Within DFT-r2SCAN, Fe-site Cu in Pd6FeW (#123) (1 in 4) is found to have a density of states within about 0.4 eV of the Fermi level of 0.597 states/eV per atom, a spin polarisation near the Fermi level of -23.96 %, a net spin moment of the cell of 13.99 μB and a largest spin moment on one atom of 3.642 μB.

Within DFT-HSE06, a neutral Si vacancy (next to 8 Mo and 2 P) in Mo10Si5P (#5) (32-atom cell, from the pure elements) (remark: doubtful: it includes the strain energy of another functional's geometry) is found to have a defect formation energy of 1.6 eV.

Within MACE-MPA-0 (machine-learned potential), ZnCoIrZr (#216) is found to have a bulk modulus of 184 GPa.

Within DFT-r2SCAN, a (010) slab of Tl3SeF (#11) (8.4 Å film) is found to have a computed band gap of 2.0 eV.

The (11-20) surface of Cs2TcF6 (P-3m1) (9.3 Å film) was studied in DFT-PBEsol, where its surface energy equals 0.3 J/m².

A neutral Ir vacancy in IrFe7 (#139) (32-atom cell) was studied in DFT-PBEsol, where its density of states within about 0.4 eV of the Fermi level equals 0.961 states/eV per atom, its spin polarisation near the Fermi level equals 13.77 %, its net spin moment of the cell equals 67.84 μB and its largest spin moment on one atom equals 2.501 μB.

Within GFN1-xTB (tight binding), GaAl4P2As3 (#8) is found to have a volume of 22 Å³ per atom.

The (110) surface of Mg2AuAg (Fm-3m) (18.5 Å film) was studied in DFT (LDA) (remark: doubtful: it includes the strain energy of another functional's geometry), where its surface energy equals 1.1 J/m².

Within MACE-MPA-0 (machine-learned potential), ScAcTeO6 (#149) is found to have a volume of 15 Å³ per atom.

Within DFT-HSE06, Au5Hf (#65) is found to have a density of states within about 0.2 eV of the Fermi level of 0.352 states/eV per atom.

Within DFT-HSE06, Ir-site Sc (13-fold site) in Ir3Si (#140) (1 in 24) is found to have a density of states within about 0.4 eV of the Fermi level of 0.357 states/eV per atom.

Within DFT-PBEsol, Se-site I in HgCu2GeS2Se2 (#5) (1 in 8) is found to have a substitution energy of 0.7 eV.